{"compound": "AgInGa2", "space_group": "P4/mmm", "system": "Zn substituting for Ag, 1 in 8", "method": "HSE06 hybrid DFT", "density of states within about 0.4 eV of the Fermi level [states/eV per atom]": 0.323}
{"compound": "Cu3SbSe4", "space_group": "I-42m", "method": "DFT (PBEsol)", "density of states within about 0.4 eV of the Fermi level [states/eV per atom]": 0.391}
{"compound": "Sr2IrPt3Ga4", "space_group": "P-4m2, No. 115", "method": "HSE06 hybrid DFT", "density of states within about 0.4 eV of the Fermi level [states/eV per atom]": 0.333}
{"compound": "Ba3Nb4O12", "space_group": "Im-3m", "system": "Ca substituting for Ba, 1 in 6", "method": "HISS", "remark": "doubtful", "density of states within about 0.4 eV of the Fermi level [states/eV per atom]": 0.147}
{"compound": "Sr2La6LiMg3", "space_group": "I4mm, No. 107", "method": "DFT (PBEsol)", "density of states within about 0.4 eV of the Fermi level [states/eV per atom]": 1.302, "energy of mixing from SrLa3Mg2 and SrLa3Li2 in the P4/mmm structure [meV/atom]": 2.375}
{"compound": "A15 V3Ir", "method": "mBEEF", "density of states within about 0.4 eV of the Fermi level [states/eV per atom]": 0.724}
{"compound": "Ti2Ru3Ir3Al4", "space_group": "Imm2, No. 44", "system": "neutral vacancy on the Ru sublattice (V_Ru) (site 2 of 3), 24-atom cell", "method": "rev-vdW-DF2", "density of states within about 0.4 eV of the Fermi level [states/eV per atom]": 0.262}
{"compound": "Hf3Co4Ge4", "space_group": "C2/m, No. 12", "system": "W replacing Hf (W_Hf) (6-fold site), 1 in 9", "method": "HSEsol", "density of states within about 0.4 eV of the Fermi level [states/eV per atom]": 0.357}
{"compound": "In7Sn3", "space_group": "P63mc", "method": "vdW-DF2", "density of states within about 0.4 eV of the Fermi level [states/eV per atom]": 0.621}
{"compound": "ZrNb3V8", "space_group": "P3m1, No. 156", "method": "DFT-LDA", "density of states within about 0.4 eV of the Fermi level [states/eV per atom]": 1.192}
{"compound": "Ti6Ge2Si", "space_group": "P31m", "system": "neutral Ge vacancy, 54-atom cell", "method": "HSE06 hybrid DFT", "density of states within about 0.4 eV of the Fermi level [states/eV per atom]": 0.484}
{"compound": "Cu2Ni2Zn4SiGe", "space_group": "P2/m, No. 10", "method": "HSEsol", "density of states within about 0.4 eV of the Fermi level [states/eV per atom]": 0.199, "energy of mixing from CuNiZn2Ge and CuNiZn2Si in the P2/m structure [meV/atom]": -1.502}
{"compound": "Y6GaTe5", "space_group": "C2/m, No. 12", "system": "neutral vacancy on the Te sublattice (V_Te) (site 2 of 3), 36-atom cell", "method": "HSE06 hybrid DFT", "density of states within about 0.4 eV of the Fermi level [states/eV per atom]": 0.398}
{"compound": "BiAsSe", "space_group": "Pnma, No. 62", "method": "optB86b-vdW", "density of states within about 0.4 eV of the Fermi level [states/eV per atom]": 0.106}
{"compound": "TaPd", "space_group": "P4/nmm", "system": "W substituting for Pd, 12.5% W", "method": "v2-sregTM", "density of states within about 0.4 eV of the Fermi level [states/eV per atom]": 0.655}
{"compound": "Sc6GeTe5", "space_group": "C2/m, No. 12", "method": "HSE06 hybrid DFT", "density of states within about 0.4 eV of the Fermi level [states/eV per atom]": 0.443}
{"compound": "Ba3Cu4P4", "space_group": "P-3m1", "method": "HSEsol", "density of states within about 0.4 eV of the Fermi level [states/eV per atom]": 0.317}
{"compound": "CuAuO2", "space_group": "I4_122, No. 98", "system": "Sn replacing Au (Sn_Au), 1 in 8", "method": "TASK", "density of states within about 0.4 eV of the Fermi level [states/eV per atom]": 0.468}
{"compound": "Hf12Co3Pt", "space_group": "Fm-3, No. 202", "method": "r2SCAN meta-GGA", "density of states within about 0.4 eV of the Fermi level [states/eV per atom]": 1.172}
{"compound": "4Hb-tantalum disulfide", "system": "Cd replacing Ta (Cd_Ta) (site 2 of 2), 1 in 12", "method": "r²SCAN+SOC", "density of states within about 0.4 eV of the Fermi level [states/eV per atom]": 0.447}
{"compound": "modified-fluorite ruthenium dioxide", "system": "Bi replacing Ru (Bi_Ru), 25% Bi", "method": "WC", "density of states within about 0.4 eV of the Fermi level [states/eV per atom]": 0.595}
{"compound": "TaCr2", "space_group": "Fd-3m", "system": "Mo substituting for Ta, 25% Mo", "method": "DFT-LDA", "density of states within about 0.4 eV of the Fermi level [states/eV per atom]": 1.208}
{"compound": "Sr3CaZn2", "space_group": "P4/mmm, No. 123", "system": "neutral vacancy on the Sr sublattice (V_Sr) (14-fold site), 24-atom cell", "method": "r2SCAN meta-GGA", "density of states within about 0.4 eV of the Fermi level [states/eV per atom]": 0.881}
{"compound": "TiBr2I", "space_group": "Cmcm, No. 63", "system": "Ni replacing Ti (Ni_Ti), 1 in 8", "method": "r²SCAN+rVV10", "remark": "doubtful: the cells may be in different spin or electronic states, so their differences needn't come from the stated change", "density of states within about 0.4 eV of the Fermi level [states/eV per atom]": 0.284, "spin polarisation near the Fermi level [%]": 15.68, "net spin moment of the cell [μB]": 2.058, "largest spin moment on one atom [μB]": 1.464}
{"compound": "Ta4B7P", "space_group": "Pmm2, No. 25", "system": "middle pair", "method": "DFT (PBEsol)", "density of states within about 0.4 eV of the Fermi level [states/eV per atom]": 0.359}
{"compound": "Pd2Se3", "space_group": "R-3c, No. 167", "system": "neutral Pd-on-Se antisite (Pd_Se), 30-atom cell", "method": "DFT (PBEsol)", "density of states within about 0.4 eV of the Fermi level [states/eV per atom]": 0.539}
{"compound": "Sr2MgAu3Al4", "space_group": "P-4m2", "system": "neutral Au-on-Al antisite (site 2 of 3), 30-atom cell", "method": "DFT-LDA", "density of states within about 0.4 eV of the Fermi level [states/eV per atom]": 0.508}
{"compound": "Sc2Co3Ga", "space_group": "P6_3/mmc, No. 194", "method": "HSE06 hybrid DFT", "density of states within about 0.4 eV of the Fermi level [states/eV per atom]": 0.363, "spin polarisation near the Fermi level [%]": -22.07, "largest spin moment on one atom [μB]": 1.930}
{"compound": "Mg3RuO6", "space_group": "R-3, No. 148", "system": "Mn replacing Ru (Mn_Ru) (site 2 of 2), 1 in 4", "method": "DFT (PBEsol)", "density of states within about 0.4 eV of the Fermi level [states/eV per atom]": 0.387, "spin polarisation near the Fermi level [%]": 62.46, "net spin moment of the cell [μB]": 7, "largest spin moment on one atom [μB]": 2.055}
{"compound": "Y2VIr3", "space_group": "R-3m, No. 166", "system": "Mo replacing vanadium (Mo_V), 1 in 4", "method": "HSE06 hybrid DFT", "density of states within about 0.4 eV of the Fermi level [states/eV per atom]": 0.429}
{"compound": "YSc6N7", "space_group": "Immm, No. 71", "method": "DFT (PBEsol)", "density of states within about 0.4 eV of the Fermi level [states/eV per atom]": 0.044}
{"compound": "CaCu6Sb4", "space_group": "P3, No. 143", "system": "neutral Ca-on-Sb antisite (Ca_Sb) (9-fold site), 33-atom cell", "method": "DFT (PBEsol)", "density of states within about 0.4 eV of the Fermi level [states/eV per atom]": 0.369}